| compound | space group | system | functional | result | measured |
|---|---|---|---|---|---|
| TaMoO₂(PO₄)₂ | #85 | - | DFT-r2SCAN | calculated density 5.07 g/cc; E_compound − E_competing phases 23 meV atom⁻¹; cohesive energy per atom 5.99 eV atom⁻¹ | - |
| BaPt | Fm-3m | - | DFT-PBE | calculated density 8.31 g/cc; E_compound − E_competing phases 148 meV atom⁻¹; cohesive energy per atom 4.36 eV atom⁻¹ | - |
| Be₅Al₃B₄H | #160 | without spin polarization | DFT-r2SCAN | calculated density 2.37 g/cc; cohesive energy per atom 4.33 eV atom⁻¹; N(EF) 0.026 per eV per atom | - |
| Nb₃Ru | #223 | - | DFT-r2SCAN | calculated density 9.28 g/cc; E_compound − E_competing phases 9 meV atom⁻¹; cohesive energy per atom 6.64 eV atom⁻¹; N(EF) 0.75 per eV per atom | - |
| BaLuInO₄ | #62 | - | DFT-r2SCAN | calculated density 8.04 g/cc; E_compound − E_competing phases 6 meV atom⁻¹; cohesive energy per atom 5.74 eV atom⁻¹ | - |
| Cu3VSe4 | P-43m | - | DFT-r2SCAN | calculated density 5.32 g/cc; E_compound − E_competing phases -126 meV atom⁻¹; cohesive energy per atom 3.88 eV atom⁻¹ | - |
| RbI₂ | #14 | - | r²SCAN+rVV10 | calculated density 3.83 g/cc; E_compound − E_competing phases 36 meV atom⁻¹; cohesive energy per atom 2.38 eV atom⁻¹ | - |
| CsPt₂Si₂ | #139 | - | DFT-PBE | calculated density 7.50 g/cc; E_compound − E_competing phases 81 meV atom⁻¹; cohesive energy per atom 4.67 eV atom⁻¹; N(EF) 0.49 per eV per atom | - |
| CsBaPt₂ | #59 | - | DFT-PBE | calculated density 8.04 g/cc; E_compound − E_competing phases 125 meV atom⁻¹; cohesive energy per atom 3.87 eV atom⁻¹; N(EF) 0.29 per eV per atom | - |
| Ba₂SrPt₂ | #148 | - | DFT-r2SCAN | calculated density 7.64 g/cc; E_compound − E_competing phases 6 meV atom⁻¹; cohesive energy per atom 4.23 eV atom⁻¹; N(EF) 0.44 per eV per atom | - |
| ZnInIO6 | P312 | - | r²SCAN+rVV10 | calculated density 6.46 g/cc; cohesive energy per atom 3.64 eV atom⁻¹ | - |
| BaAgBi | #194 | - | r²SCAN+rVV10 | calculated density 7.69 g/cc; E_compound − E_competing phases -53 meV atom⁻¹; cohesive energy per atom 3.44 eV atom⁻¹; N(EF) 0.00 per eV per atom | - |
| LaIrAl₄Si₂ | #123 | - | DFT-r2SCAN | calculated density 5.62 g/cc; E_compound − E_competing phases -63 meV atom⁻¹; cohesive energy per atom 5.06 eV atom⁻¹; N(EF) 0.28 per eV per atom | - |
| Li₂PdCl₆ | #2 | - | r²SCAN+rVV10 | calculated density 2.90 g/cc; cohesive energy per atom 3.02 eV atom⁻¹ | - |
| TlS | #225 | - | DFT-PBE | calculated density 7.82 g/cc; E_compound − E_competing phases 83 meV atom⁻¹; cohesive energy per atom 2.71 eV atom⁻¹; N(EF) 0.63 per eV per atom | TlS (tetragonal, I4/mcm): density 7.61 g/cm³ |
| HeZr₈C₄ | #166 | - | DFT-r2SCAN | calculated density 6.10 g/cc; cohesive energy per atom 6.33 eV atom⁻¹; N(EF) 0.606 per eV per atom | - |
| cubic CsSrBr₃ | - | - | DFT-r2SCAN | calculated density 3.60 g/cc; E_compound − E_competing phases 21 meV atom⁻¹; cohesive energy per atom 3.57 eV atom⁻¹ | - |
| KBa₂NbO₅ | #140 | - | DFT-r2SCAN | calculated density 4.82 g/cc; E_compound − E_competing phases 94 meV atom⁻¹; cohesive energy per atom 5.62 eV atom⁻¹ | - |
| rock salt PaN | - | - | DFT-PBE | calculated density 13.39 g/cc; E_compound − E_competing phases -204 meV atom⁻¹; cohesive energy per atom 7.74 eV atom⁻¹; N(EF) 0.61 per eV per atom | - |
| La₂Ir₃Ge | #166 | - | DFT-r2SCAN | calculated density 13.41 g/cc; cohesive energy per atom 6.31 eV atom⁻¹; N(EF) 0.58 per eV per atom | - |
| Sr₂Pd₂In | #15 | - | DFT-r2SCAN | calculated density 6.50 g/cc; E_compound − E_competing phases -37 meV atom⁻¹; cohesive energy per atom 3.55 eV atom⁻¹; N(EF) 0.31 per eV per atom | - |
| BC₂N | #38 | - | r²SCAN+rVV10 | calculated density 2.30 g/cc; E_compound − E_competing phases 246 meV atom⁻¹; cohesive energy per atom 7.08 eV atom⁻¹ | - |
| CdSnCl₆ | #149 | - | r²SCAN+rVV10 | calculated density 3.81 g/cc; cohesive energy per atom 2.84 eV atom⁻¹ | - |
| Gd₂ZrC₂Cl | #164 | - | DFT-r2SCAN | calculated density 7.37 g/cc; E_compound − E_competing phases 40 meV atom⁻¹; cohesive energy per atom 6.19 eV atom⁻¹; N(EF) 0.20 per eV per atom | - |